DFT results

VASP (HSE06 single points, Freysoldt) predicts that three-coordinated O vacancy next to Ti and Mg dopants in the polar phase of HfO₂ (Δμ(O) = −4.5 eV) has an optical trap depth of the first electron of 3.62 eV and a binding energy E_bind of 1.94 eV.